First-principles data

NiNb2S5 (Cmcm, #63) (biaxial ε∥ = -1.5%, (010) plane) was studied in LDA, where its density of states within about 0.4 eV of the Fermi level equals 0.295 states/eV per atom.
SiGe2Sb4 (P21/m, #11) was studied in MACE-MPA-0 (machine-learned potential) (remark: doubtful: it relaxed to a cell whose proportions differ from the given one's by over 8%), where its formation energy equals 0.30 eV/atom.
Within rVV10, LiMo3Se6 (P-3m1, #164) is found to have a density of states within about 0.2 eV of the Fermi level of 0.540 states/eV per atom.
NaSr2Ta3O10 (P4/mmm, #123) was studied in PBE (remark: doubtful), where its hole mass (harmonic mean over directions) equals 2.007 m_e.
HfMn6Sn6 (P6/mmm) (no spin) was studied in PBEsol, where its energy relative to the ferromagnetic start equals 424.2 meV per Mn atom.
ordered InGa0.5Al0.5O3 (R3, #146) was studied in optB88-vdW, where its mean electron effective mass equals 0.23 m_e.
ordered Zr0.25Ti0.75Si0.75Ge0.25 (Pm, #6) (biaxial ε∥ = +2.4%, (001) plane) was studied in PBEsol, where its volume equals 16.0 Å³/atom.
ScInAl2O6 (P-3m1, #164) was studied in PBEsol, where its static dielectric constant equals 13.3.
EuRe6Fe6 (Immm, #71) was studied in PBE+U, where its lattice constant a equals 5.002 Å, its lattice constant b equals 8.796 Å and its lattice constant c equals 8.874 Å.
PbCd3Se2Te2 (Pm, #6) was studied in PBE, where its formation energy equals -0.46 eV/atom.
Within SevenNet-l3i5 (machine-learned potential), Ta2CrN3 (P-6m2, #187) (at 4 gigapascals) is found to have a volume of 10.1 Å³/atom.
Within MACE-MPA-0 (machine-learned potential), NaScHfTiO6 (F-43m) is found to have a formation energy of -2.88 eV/atom.
NaLaHf2O6 (Cmmm, #65) was studied in r²SCAN (remark: doubtful), where its hole mass (harmonic mean over directions) equals 1.571 m_e.
In the lab, CuSbSe2 (orthorhombic, Pnma) shows an optical gap of 1.05 eV (single crystal, solvothermally grown). Within r2SCAN+rVV10, CuSbSe2 (copper antimony diselenide) (Immm, #71) is found to have a theoretical band gap of 0.00 eV.
Measurements on BP (F-43m) find a Poisson's ratio of 0.19. BP (boron phosphide) (P63/mmc, #194) was studied in optB88-vdW, where its elastic constant C44 equals 8.43 GPa and its Poisson's ratio (Hill average) equals 0.234.
HfFe2 (Fd-3m, #227) was studied in PBEsol, where its volume equals 13.5 Å³/atom.